formula; case; theory; remark; total mass-weighted distortion ΔQ (0/-1) [amu^½ Å]; maximum displacement of any atom between the q = 0 and q = -1 geometries [angstrom]
alpha-quartz silicon dioxide; P–H defect pair (P_Si–H_i), spin magnetic moments of 0 and 1 μB in charge states 0 and -1, respectively; DD-r²SCAN; one charge is never the lowest (negative U); 5.87; 0.68